Calculated properties

## VTi4N5 [Immm, no. 71]
LDA results
N(E) within ~0.2 eV of E_F: 0.517 states/eV per atom